Computed values

According to r2SCAN on HSE06 geometries, a pair made of a vacancy on the O sublattice and Si substituting for Zr in monoclinic zirconia (charge +1, spin 1/2, on the O site with 3 Zr at a mean 2.09 Å, about C1 symmetry, nucleus: Zr with 6 O at 2.04 to 2.35 Å, 3.82 Å from the atom with the most spin) (remark: hardly checked against measurements for such a metal; this charge is never the stable one; the orbital term is left out, and may be large; the isotropic part lacks core polarization; in a test radical the isotropic part was over 25% off the all-electron value) has a ⁹¹Zr anisotropic hyperfine coupling constant b (A∥ = a + 2b) of -11.2 MHz. According to HSE, a pair made of La substituting for Hf and F substituting for O in HZO in No. 7 (polar orthorhombic phase, Hf and Zr in alternate (001) planes, charge -1, spin 1/2, on the O site with 1 Hf and 2 Zr at a mean 2.11 Å, about C1 symmetry, nucleus: Zr with 6 O at 2.10 to 2.40 Å and 1 F at 2.16 Å, with the most spin) (remark: hardly checked against measurements for such a metal; the orbital term is left out, and may be large; the isotropic part lacks core polarization) has a ⁹¹Zr anisotropic hyperfine coupling constant b (A∥ = a + 2b) of -13.5 MHz.